Computed values

hexagonal ordered W₀.₇₅Mo₀.₂₅C in P6̄m2, (101̄0) slab / learned potential, on a structure that it relaxed and DFT didn't / ΔE_ads of N* (MLFF energy, MLFF-optimised geometry): -1.30 eV